compound & symmetry & functional & volume [Å³ per atom] \\
\hline
double perovskite Ba2O6SbY & - & DFT-r2SCAN & 15 \\
Co3Ga4Mn & I4/mmm, No. 139 & DFT-r2SCAN & 12 \\
NaGaS2 & I-42d & r2SCAN+rVV10 & 22 \\
K2Ni3Ge5O14 & P-1 & r2SCAN+U & 13 \\
AsNbO5 & P4/n, No. 85 & r2SCAN+rVV10 & 12 \\
Cu2HgIn2 & P4/mbm, No. 127 & DFT-r2SCAN & 19 \\
Zn2PN3 & Cmc21 & HSEsol & 10 \\
Al2Fe3V & P-3m1, No. 164 & DFT-r2SCAN & 12 \\